First-principles data

- ruthenium metal (No. 194), Cu-F complex (substitutional Cu and off-center substitutional F on two Ru sites), supercell of 96 sites, pair distance 3.57 Å, ideal sites 4.27 Å apart, 3 shared host neighbours, F with 3 neighbouring Ru: DFT (r2SCAN) shortest F-Ru distance 2.14 Å, displacement of F off the lattice site 0.70 Å